Computed values

cubic Er4Rh7Ge6 (#229) by r²SCAN => shear modulus μ 88.0 GPa, modulus of elasticity in tension 221 GPa, lateral contraction ratio ν 0.26, theoretical density 10.6 g/cm3, inverse volume compressibility 152 GPa, universal anisotropy factor A_U 0.08
orthorhombic Ca2AgGa (#38) by r²SCAN => B_0 38 GPa
orthorhombic Pd3Cu3In2 (#47) by r²SCAN => Pd 4d projected DOS at the Fermi level (states/eV per Pd atom) 0.17, Cu 3d projected DOS at the Fermi level (states/eV per Cu atom) 0.11, In 5s projected DOS at the Fermi level (states/eV per In atom) 0.056, In 5p projected DOS at the Fermi level (states/eV per In atom) 0.38
orthorhombic Sr4ZnSn8 (#25) by r²SCAN => N(E_F) with SOC 0.42 per eV per atom
monoclinic Cs2Cu2MgBr6 (#12) by r2SCAN+rVV10 => electron effective mass for density of states calculations 0.29 m_e, N_C (300 K) 3.8e+18 cm^-3, energy separation to the next conduction band 1.96 eV, hole mass 4.2 m_e, effective hole mass for density of states calculations 12 m_e, hole effective density of states (Nv) at 300 K 1e+21 cm^-3
orthorhombic TlAgUTe3 (#63) by r2SCAN+rVV10 => unscreened plasma frequency 1.39 eV, rms electron group velocity at E_F 2.45 ×10⁵ m/s, ρλ 75.8 ×10⁻¹⁶ Ω m², minimum plasma frequency 0.28 eV, ħω_p (max) 2.27 eV, ρλ along the most favorable axis 31.3 ×10⁻¹⁶ Ω m²
orthorhombic Ba3Ag3In (#63) by r²SCAN => ε_1 at 633 nm -8.9, imaginary relative permittivity (2nk) at 633 nm 14
tetragonal BaAu2GaGe (#129) by r²SCAN => C11 121 GPa, C12 36.3 GPa, C13 59.4 GPa, C33 103 GPa, C44 37.0 GPa, C66 18.6 GPa